When Ta–N bond scission by H3PO4(aq) in the TaO(OH)2-NHTaO(OH)2 cluster model of an oxidized Ta nitride surface (extra explicit H2O: 3, etchant: 1 mol/L, path: alternative to lowest found, mechanism: metal binds incoming group first) is calculated with ωB97M-V/SMD//B3LYP-D4 (remark: this method missed its lab check; the metal has fewer neighbors than in many solids, so may react far more easily than its film; the metal may hold too few waters; ωB97M-V's barriers on metals are below measured ones; forms with a further bridge, which can be much lower, were left out), the Δ‡G at 25 °C (greatest increase from the reactants or any preceding local minimum) is 57.4 kJ/mol.